First-principles data

V₂BC (Cmcm, No. 63) / r2SCAN / bulk modulus: 282 GPa
Ti₄V₃SbO₁₈ (P1, No. 1) / r2SCAN / bulk modulus: 147 GPa
full-Heusler LiPd₂Si / r2SCAN / bulk modulus: 152 GPa
TiNbRe₂ (Fm3̄m, No. 225) / r2SCAN / bulk modulus: 262 GPa
chalcopyrite MgSiP₂ (I4̄2d, No. 122) / r2SCAN / bulk modulus: 79 GPa
Mg₃Ga₂SiO₈ (P4₃32, No. 212) / r2SCAN / bulk modulus: 198 GPa
KSr₃Ti₂Ta₂O₁₂ (P4/mmm, No. 123) / r2SCAN / bulk modulus: 193 GPa
KYHf₃CN₄ (P6₃mc, No. 186) / r2SCAN / bulk modulus: 157 GPa
SrPd2Sn (R-3m) / PBEsol / bulk modulus: 61 GPa
Mo₂SiS₆ (P3̄m1, No. 164) / r²SCAN+rVV10 / bulk modulus: 54 GPa
Cs₂InBi (I4₁cd, No. 110) / r²SCAN+rVV10 / bulk modulus: 12 GPa
HgGa₂Se₂ (R3̄m, No. 166) / r²SCAN+rVV10 / bulk modulus: 27 GPa
YTc₂ (C2/c, No. 15) / r2SCAN / bulk modulus: 157 GPa
Sb₂TeS₂ (Pnma, No. 62) / r²SCAN+rVV10 / bulk modulus: 19 GPa
Mg₂HgTe₃ (Fdd2, No. 43) / r2SCAN / bulk modulus: 38 GPa
HfGeBr₄Cl₂ (Cm, No. 8) / r2SCAN / bulk modulus: 4 GPa